Simulation summary

Within r²SCAN+rVV10, CsTe$_3$Se (space group P$\bar{1}$) is found to have a 4p-projected electron count per Se site in the occupied bands of 4.5 and a centroid of the occupied Se 4p PDOS (E$_{VBM}$ = 0) of -2.37 eV.

Within DFT (r2SCAN), Sc$_4$V$_2$Al$_3$C$_3$ (space group C2/c) is found to have a 3d-projected electron count per Sc site in the occupied bands of 1.8, a centroid of the occupied Sc 3d PDOS (E$_F$ = 0) of -2.16 eV, a 3d-projected electron count per V site in the occupied bands of 3.8, a centroid of the occupied V 3d PDOS (E$_F$ = 0) of -2.23 eV, a 3p-projected electron count per Al site in the occupied bands of 2.4 and a centroid of the occupied Al 3p PDOS (E$_F$ = 0) of -2.45 eV.